Calculated properties

- As12O20Ru [I23, no. 197], start: HSE06: GW (G0W0@HSE06) computed band gap 2.72 eV
- O6RuSb2 [P4_2/mnm, no. 136]: DFT-r2SCAN crystallographic density D_x 6.98 g/cc, decomposition energy ΔE_d (compound minus competing phases) 92 meV per atom, cohesive energy 4.47 eV/atom, D(E_F) 0.32 per eV per atom
- Sc11Rh4In9 [Cmmm]: r2SCAN+rVV10 modulus of rigidity (G) 48 GPa, Young's modulus E 121 GPa
- TiV3 [P4/nmm]: Meep, on r2SCAN wire-grid polarizer extinction ratio at 248 nm 25.6 dB, optical transmission through the wire-grid polarizer (WGP) at 248 nm 64 %
- PrGaTe2 [P21/m]: DFT-r2SCAN modulus of rigidity (G) 33 GPa, Young's modulus E 81 GPa
- ordered Sn0.25Ge0.75Te [R3m, no. 160]: DFT-HSE06 computed band gap 0.22 eV
- CdCu2GeS2Te2 [C2, no. 5]: strained cells' stresses (r2SCAN+rVV10) input longitudinal modulus for the AMSET calculation 99 GPa
- ordered MgTe0.8S0.2 [I-4m2, no. 119]: DFT-HSE06 computed band gap 3.06 eV
- calcium lanthanum molybdenum oxide (CaLa4Mo2O12) [C2/m, no. 12]: r2SCAN+U crystallographic density D_x 5.65 g/cc
- 3R-niobium disulfide [R3m, no. 160], scheme: MBD-FI, parts: layers: HSE06+MBD-FI (on r2SCAN+rVV10's structures) HSE06+MBD-FI exfoliation energy 21.7 meV/Å^2
- LaZr4Se8 [R-3m]: r2SCAN, harmonic min ω_opt(Γ) (r2SCAN, < 0 if imaginary) 66 1/cm, highest q = 0 phonon frequency from the analytic part of the r2SCAN dynamical matrix 265 1/cm, softest cell-doubling zone-boundary phonon in r2SCAN (imaginary frequencies given as negative) -44 1/cm, largest imaginary phonon frequency (r2SCAN, given as negative, 0 if none) -44 1/cm, maximum phonon frequency (r2SCAN) 273 1/cm
- ordered chalcopyrite zinc tin phosphide, temperature: 300, bands: hse06, doping: 20: Boltzmann transport at a constant relaxation time (r2SCAN's bands fitted to HSE06's, with spin-orbit coupling) S (n-type, 10²⁰ cm⁻³, 300 K, constant τ) -131 μV/K, transport effective mass of electrons for n = 10²⁰ cm⁻³ at 300 K 0.25 m_e, Fermi surface complexity factor at 300 K for an electron concentration of 10²⁰ cm⁻³ 9.2, doping-optimized n-type power factor at 300 K for a 10 fs scattering time 24.4 μW/(cm K²), maximum n-type power factor along the best axis at 300 K (τ = 10 fs) 26.4 μW/(cm K²), n-type power factor anisotropy at 300 K (best-axis peak over worst-axis value at the same doping) 1.2
- mercury zinc selenide (HgZn2Se3) [Imm2, no. 44]: r2SCAN+rVV10 modulus of rigidity (G) 23 GPa, Young's modulus E 61 GPa
- barium magnesium oxide (BaMgO2) [P3_121, no. 152]: DFT-HSE06 computed band gap 4.71 eV
- GeAs2 (germanium diarsenide) [Pbam, no. 55]: r2SCAN+D4 net magnetic moment μ 0.00 μB/atom
- yttrium silver antimonide (YAgSb) [F-43m, no. 216], (210)-oriented surface: r2SCAN+rVV10 E_surf 0.70 J m⁻²